Formula; System; Functional; Remark; BE(Hf 4f7/2) relative to E_vac of the surface prior to adsorption (single-line experimental calibration) [eV]
clean (1̄11)-oriented monoclinic HfO₂ surface; Hf atom (bonded to 4 Cl, and to 2 O of the surface) of intact adsorbed HfCl4, coverage 0.76 per nm²; PBEsol ΔSCF on r2SCAN+rVV10 geometries; "its lab check passed, but had no case like this; partly dissociated, with a bond stretched by over 18%; its calibration, in a metal, may not carry over; less sure for a transition metal in a compound"; 21.91